Calculated properties

Formula & Symmetry & System & Theory & Remark & Result \\
\hline
bare Al(111) surface & - & surface Al atom (bonded to 9 Al, and to O of the adsorbate; 0.3 Å above the adsorbate-free surface's top heavy atom) beside intact adsorbed MeOH, surface coverage 0.91 nm⁻² & r²SCAN ΔSCF on r²SCAN+rVV10 geometries & its lab check passed, but had no case like this & Al 2p3/2 core-level binding energy (CLBE, Fermi-level reference, aligned to one measured peak) 73.18 eV; ΔBE(Al 2p3/2) vs. the substrate peak 0.53 eV; initial-state component of the Al 2p3/2 binding energy shift with respect to the substrate line 0.52 eV; final-state (screening) contribution to the Al 2p3/2 binding energy shift from the substrate line 0.01 eV \\
monoclinic HfO2 & P21/c & C on O's site, charge +1, spin 1/2, on the O site with 3 Hf at a mean 2.08 Å, about C1 symmetry, nucleus: Hf with 6 O at 2.07 to 2.25 Å and 1 C at 2.20 Å, 2.2 Å from the atom with the most spin & r²SCAN on HSE06 geometries & the isotropic part lacks core polarization & isotropic hyperfine coupling constant of ¹⁷⁷Hf -22.1 MHz; dipolar ¹⁷⁷Hf hyperfine coupling constant T (A∥ = a_iso + 2T) 1.51 MHz \\
wurtzite GaN & P63mc & Ca on Ga's site next to interstitial H, net spin 1 μB at charge +1 and 0 μB at charge 0 & HSE06 & - & trap level E_t − E_v (+/0) 0.04 eV; trap depth E_c − E_t (+/0) 3.17 eV \\
gaseous InCl3 & - & name: indium trichloride & binary-encounter-Bethe (BEB) theory on Hartree-Fock orbitals with an ωB97M-V threshold & not checked against measurements & electron-impact TICS at 100 eV 12.2 Å²; electron-impact TICS at 200 eV 9.76 Å²; electron-impact TICS at 500 eV 5.81 Å²; electron-impact TICS at 1000 eV 3.55 Å² \\
diamond cubic Si & Fd-3m & Co on Si's site, charge -1, spin 1, about Cs symmetry, nucleus: Si with 4 Si at 2.34 to 2.36 Å, 3.9 Å from the atom with the most spin & DD-PBE0 on HSE06 geometries & the isotropic part lacks core polarization & ²⁹Si isotropic hyperfine coupling constant -10.1 MHz; anisotropic ²⁹Si hyperfine constant b (A∥ = a + 2b) -1.54 MHz \\
gas-phase dissociative ionization e⁻ + Se(OH)(OiPr) → Se(OiPr) + OH⁺ + 2 e⁻ & - & - & ωB97M-V//ωB97X-D3(BJ) & not checked against measurements & thermochemical onset at 0 K 15.80 eV \\
Os2Al3 & I4/mmm & chlorine at an interstitial site & PBEsol & not checked against measurements & ΔE_f relative to the most stable Cl site (Os-rich limit set by E_f = 0 for a native defect) 2.56 eV; ΔE_f relative to the most stable Cl site (Al-rich limit set by E_f = 0 for a native defect) 2.17 eV; formation energy relative to the most stable Cl site, at the midpoint of the chemical potential range 2.02 eV \\
parallel bilayer of PtSe2 sliding from AbC AbC to AbC BcA stacking & - & anion positions in capital letters, lowest atomic plane first & LDA & not checked against measurements; rough, as the gap is nearly or fully closed & sliding barrier (out of AbC AbC stacking) 104.26 meV per unit cell; sliding barrier per area (out of AbC AbC stacking) 8.897 meV/Å²; sliding barrier (out of AbC BcA stacking) 5.05 meV per unit cell; peak interlayer shear stress (out of AbC AbC stacking) 2034 MPa \\
NO adsorbed on Si-terminated tetragonal MoSi2(112) & - & - & detailed balance with unit sticking on r²SCAN+rVV10//rev-vdW-DF2 & the same calculation in rev-vdW-DF2 missed its lab check on binding energies; the surface itself rearranges & log₁₀ of the desorption rate coefficient in s⁻¹ at 200 °C -9.3; log₁₀ of the desorption rate coefficient in s⁻¹ at 300 °C -4.7; log₁₀ of the desorption rate coefficient in s⁻¹ at 400 °C -1.5 \\
fcc Rh(111)/Cl/fcc Rh(111) junction with 3.6 Cl atoms per nm² & - & aligned leads with parallel close-packed rows, layers given bottom to top & r2SCAN & an idealized interface & electrons lost per unit area by the Cl (Bader analysis, negative if gained) -1.4 e/nm² \\
alpha-quartz silica & P3_221 & niobium substitutional on silicon, charge -1, spin 1, about C2 symmetry, nucleus: Nb with 4 O at 1.97 to 2.02 Å, part of the defect and with the most spin & r²SCAN on HSE06 geometries & not checked against measurements & eQV_zz/h of the ⁹³Nb nucleus -84.7 MHz \\
hydrogen-terminated Si(001)-2×1 surface & - & neutral Bi atom on Si's site, slab area 2.36 nm² per cell & r²SCAN+rVV10 & this method missed its lab check; the dopant has lost some of that site's bonds & segregation energy from the ninth atomic layer to the top atomic layer (negative if favourable) -0.28 eV \\